K2HgCl4 (space group C2/m, #12)
functional: HSE06
theoretical min. direct gap: 4.195 eV